According to MACE-MPA-0 (machine-learned potential), LaIrGa5 (space group P4/mmm, no. 123) has a bulk elastic modulus of 84 GPa.
At the DFT (r2SCAN) level, KCuCl2 (space group R-3m) (-1% biaxial strain in the (0001) plane) shows a strain energy per atom of 0.215 meV atom⁻¹ and a half-trace of the in-plane stress tensor (compression negative) of -0.098 GPa.
At the MACE-MPA-0 (machine-learned potential) level, WRuIr2 (space group I4/mmm, no. 139) shows a G_VRH of 236.7 GPa, a VRH-averaged elastic modulus E of 588.1 GPa, an elastic stiffness constant C11 of 628.5 GPa, an elastic stiffness constant C12 of 264.6 GPa, an elastic stiffness constant C13 of 254.4 GPa and an elastic stiffness constant C33 of 617.5 GPa.
At the DFT (LDA) level, W6SiAs (space group Pm-3) shows a mean density of states in a window of roughly ±0.2 eV centred on E_F of 0.504 states/eV per atom.
According to hybrid DFT (HSE06), YPd2AlGa2 (space group P-3m1, no. 164) (in the YPd2ZnGa2 lattice) has a calculated band gap of 0.00 eV.
Measurements on MoIr (Pmma) find a band gap of 0 eV (a metal, no gap). At the HSE12s level, MoIr (space group P4/mmm) shows a calculated band gap of 0.00 eV.
According to hybrid DFT (HSE06), W3VGeSi7 (space group P4mm, no. 99) has a calculated band gap of 0.00 eV.
According to DFT (LDA), BaRhCu2 (space group R3m, no. 160) has a volume of 20.6 Å³/atom.
At the rVV10 level, In2GaSe3 (space group C2/m, no. 12) shows a reciprocal of the direction-averaged inverse hole effective mass of 0.253 m₀, a G_VRH of 14.84 GPa, a VRH-averaged elastic modulus E of 37.66 GPa, a frequency of the highest optical mode at Γ in the computed cell of 244.5 cm^-1, a mixing enthalpy with respect to C2/m GaSe and C2/m InSe of 5.475 meV atom⁻¹ and a ν_H of 0.269.
Measurements on AgBr (Fm-3m) find a band gap of 2.81 eV (approximate). According to DFT (r2SCAN), rock-salt AgBr (space group Fm-3m, no. 225) has a calculated band gap of 1.29 eV.
According to DFT (LDA), MgK2ZnH5F (space group I4mm, no. 107) has a frequency of the highest optical mode at Γ in the computed cell of 1426 cm^-1.
According to DFT (r2SCAN), HfSn3O8 (space group C2/m, no. 12) has an elastic-constant Debye temperature T_D of 529.7 K.